First-principles data

crystal & space group & system & observed & functional & result \\
\hline
Th5Ge4Se & Immm & - & - & r2SCAN+rVV10 & bulk modulus K 95 GPa \\
Mo2 Nb1 O8 & C2/m & neutral vacancy on the oxygen sublattice, O-rich chemical potentials & - & r2SCAN+rVV10 & ΔE$_{f}$ 4.41 eV \\
Mo3 Nb5 & P4/mmm & - & - & r2SCAN & E$_{f}$ -0.11 eV per atom \\
MgAl2O4 spinel & Fd-3m & - & - & G0W0@r2SCAN & calculated smallest vertical QP gap minus fundamental QP gap (G₀W₀ without e–h interaction) 0.00 eV \\
B3 magnesium selenide & - & - & band gap 4.0 eV (zincblende), band gap 4.05 eV (zinc blende, 300 K); MgSe (rock salt, Fm-3m): density 4.2 g/cm³ & HSE06 & calculated E$_{g}$ (direct) 3.60 eV; calculated band gap including spin-orbit coupling 3.46 eV; density 3.24 g cm⁻³; energy above the lowest-energy combination of other phases 6 meV atom⁻¹ \\
kravtsovite (PdAg$_{2}$S) & - & - & - & r2SCAN & bulk modulus K 84 GPa \\
K16 S16 Se8 Si7 Sn1 & Cm & - & - & HSE06 & calculated band-gap energy 3.30 eV \\
Ba6SrZr(BO3)6 & R-3 & - & - & HSE06 & calculated E$_{g}$ (direct) 5.93 eV \\
O12 Rb2 Si4 U1 & P$\bar{1}$ & - & - & HSE06 & calculated E$_{g}$ (direct) 4.84 eV \\
Al2 O7 V2 & C2/c & - & - & r2SCAN+U & E$_{f}$ -2.81 eV per atom \\
GdYO2 & P63/mmc & interstitial H & - & r2SCAN & binding energy (BE) of one additional H atom 0.59 eV; change in cell volume induced by one extra hydrogen atom 3.2 Å3; ΔM$_{tot}$ of the cell on adding one H atom 0.97 Bohr magnetons \\
Cu2 Se3 Si1 & Imm2 & - & - & r2SCAN+rVV10 & shear modulus G 30 GPa; Young's modulus 80 GPa \\